{"formula": "Al2GaZnAg", "sg": "P2_1/m, No. 11", "xc": "r2SCAN", "V_zz at the Ag nucleus [×10²¹ V/m²]": -3.17, "EFG asymmetry parameter η at the Ag site": 0.21, "V_zz at the Zn nucleus [×10²¹ V/m²]": 2.65, "EFG asymmetry parameter η at the Zn site": 0.46, "Zn NQCC (absolute value) [MHz]": 7.81, "highest ν_NQR(Zn) [MHz]": 2.26}
{"formula": "FeAgSb6", "sg": "C2/m", "case": "121Sb Mössbauer spectrum", "xc": "r²SCAN+rVV10", "average isomer shift relative to InSb [mm/s]": -1.26}
{"formula": "Ag2MgSc", "sg": "P4/mmm, No. 123", "xc": "r2SCAN", "volume [A^3/atom]": 19.1}
{"formula": "C4H14CuK2N6O8", "sg": "P2_1/c, No. 14", "xc": "r²SCAN+rVV10", "E_above_hull [meV per atom]": 50, "cohesive energy (E_coh) [eV atom⁻¹]": 4.31, "theoretical density [g/cc]": 2.08}
{"formula": "HfRhPtAu", "sg": "I-4m2", "xc": "r2SCAN", "C11 [GPa]": 285, "C12 [GPa]": 167, "C13 [GPa]": 185, "C33 [GPa]": 303, "C44 [GPa]": 114, "C66 [GPa]": 120}
{"formula": "Al5Zn2Zr", "sg": "I4/mmm, No. 139", "xc": "r2SCAN", "occupation n_4d per Zr atom": 3.6, "normalized first moment of the occupied Zr 4d projected density of states about E_F [eV]": -2.42, "occupation n_3d per Zn atom": 9.9, "normalized first moment of the occupied Zn 3d projected density of states about E_F [eV]": -8.03, "occupation n_3p per Al atom": 2.3, "normalized first moment of the occupied Al 3p projected density of states about E_F [eV]": -4.04}
{"formula": "Ti4NbN", "sg": "C2/c", "xc": "r2SCAN", "partial DOS of Ti 3d states at E_F per eV and Ti atom": 0.73, "partial DOS of Nb 4d states at E_F per eV and Nb atom": 0.78, "partial DOS of N 2p states at E_F per eV and N atom": 0.058}
{"formula": "C8H4O6U", "sg": "C2/c, No. 15", "xc": "r²SCAN+rVV10", "bulk modulus divided by modulus of rigidity": 2.84, "speed of sound (longitudinal) [km s⁻¹]": 3.57, "transverse speed of sound [km s⁻¹]": 1.75, "average sound velocity [km s⁻¹]": 1.96, "Debye temp. [K]": 259, "κ_ph,min [W/(m·K)]": 0.78}
{"formula": "BiPdMg2", "sg": "P4/mmm, No. 123", "xc": "r2SCAN", "bare conduction-electron plasma energy E_p [eV]": 7.29, "smallest eigenvalue of the unscreened plasma frequency tensor [eV]": 6.60, "lowest plasmon excitation energy [eV]": 12.04, "LSPR quality factor −ε′/ε″ (λ = 633 nm)": 2.1, "solar-weighted absorptance of an optically thick sample [%]": 20, "light transmittance τ_v of a 10 nm layer [%]": 34}
{"formula": "IrRu5V6", "sg": "P2/m, No. 10", "xc": "r2SCAN", "⟨V_Bader⟩(V) [Å³]": 9.3, "⟨V_Bader⟩(Ru) [Å³]": 17.3, "⟨V_Bader⟩(Ir) [Å³]": 19.7}
{"formula": "Al2GaPtSr", "sg": "I4mm, No. 107", "xc": "r2SCAN", "computed SOC-corrected band gap [eV]": 0.00}
{"formula": "NiMg11La", "sg": "C2/m, No. 12", "xc": "r2SCAN", "closest Mg–Ni contact distance [Å]": 2.76, "minimum Mg–Mg interatomic distance [Å]": 2.83, "closest La–Mg contact distance [Å]": 3.54}